{"compound": "α-cristobalite SiO2(101) with 4.9 single Si-OH groups per nm²", "system": "reaction O-SiH3* + NH3 → O-SiH2(NH2)* + H2 (co-reactant's ligand exchange; following O-H* + SiH3(NiPr2) → O-SiH3* + HNiPr2; the grafted Si is bonded to one O of the surface), periodic surface cell, 1.63 nm²", "method": "transition-state theory on ωB97M-V//r2SCAN+rVV10", "remark": "r2SCAN+rVV10 missed its lab check on barriers; a higher saddle may lie on the way", "log10 of the rate constant of crossing the barrier in s⁻¹ (from the adsorbed state, 300 °C)": -1.7, "log10 of the rate constant of crossing the barrier in s⁻¹ (from the adsorbed state, 400 °C)": 0.0}
{"compound": "otherwise H-covered Si(001)-2×1", "system": "reaction SiHCl3(g) → SiHCl2* + Cl* (dissociative adsorption) at neighbouring atoms of two dimers in one row (bare Si and bare Si), 2.36 nm² cell", "method": "transition-state theory on rev-vdW-DF2//r2SCAN+rVV10", "remark": "r2SCAN+rVV10 missed its lab check on barriers", "log10 of the rate constant of crossing the barrier in s⁻¹ (from the adsorbed state, 800 °C)": 11.4, "log10 of the rate constant of crossing the barrier in s⁻¹ (from the adsorbed state, 1000 °C)": 11.5}
{"compound": "Ge-terminated Si(001)-(2×1), clean apart from the reaction site, with Ge as the top atomic layer", "system": "reaction SiCl2* → SiCl* + Cl* (decomposition of an adsorbed fragment; the group's Cl moves to a surface Ge atom that is two bonds from its site) bridging the two atoms of one dimer (Ge and Ge), periodic surface cell, 2.36 nm²", "method": "transition-state theory on r2SCAN+rVV10", "remark": "this method missed its lab check on barriers", "log10 of the rate constant of crossing the barrier in s⁻¹ (400 °C)": 5.9, "log10 of the rate constant of crossing the barrier in s⁻¹ (600 °C)": 7.4, "log10 of the rate constant of crossing the barrier in s⁻¹ (800 °C)": 8.3, "log10 of the rate constant of crossing the barrier in s⁻¹ (1000 °C)": 9.0}
{"compound": "otherwise H-covered 4H-SiC(000-1)", "system": "reaction SiH3* → SiH2* + H* (decomposition of an adsorbed fragment; the group's H moves to a surface C atom that is two bonds from its site) at two neighbouring top atoms (C-SiH3 and bare C), 0.98 nm² cell", "method": "transition-state theory on ωB97M-V//r2SCAN+rVV10", "remark": "r2SCAN+rVV10 missed its lab check on barriers", "log10 of the rate constant of crossing the barrier in s⁻¹ (1100 °C)": 9.9, "log10 of the rate constant of crossing the barrier in s⁻¹ (1350 °C)": 10.3, "log10 of the rate constant of crossing the barrier in s⁻¹ (1600 °C)": 10.6}
{"compound": "Si3N4 (amorphous, surface NH2: 4.3 nm⁻², surface NH: 4.3 nm⁻²)", "system": "etch step (*N)3Si(NH2) + HF(g) + H2O(g) → (*N)2SiF(NH2) + *NH + H2O(g) (HF breaking the Si-N back bond, with H2O as the proton's relay), initial d(Si-N) = 1.73, 1.73, 1.79, 1.79 Å at the reacting Si, 1.79 Å bond broken, cell area 1.16 nm²", "method": "transition-state theory on r2SCAN+rVV10", "remark": "this method missed its lab check on barriers; a higher saddle may lie on the way; a lower path may exist; its edge-sharing tetrahedra may be unusually reactive; one patch of a glass that a learned potential made; one site of one small amorphous model; the surface is metastable, as it has a lower form", "log10 of the rate constant of crossing the barrier in s⁻¹ (from the adsorbed state, 25 °C)": -8.2, "log10 of the rate constant of crossing the barrier in s⁻¹ (from the adsorbed state, 250 °C)": 1.0, "log10 of the rate constant of crossing the barrier in s⁻¹ (from the adsorbed state, 600 °C)": 6.0}